DFT-PBE gives WS2 [P63/mmc] (remark: doubtful: it includes the strain energy of another functional's geometry) a ΔEf of -0.81 eV per atom. In experiments on WS2 (P63/mmc), the formation enthalpy is -62 kcal/mol (298 K).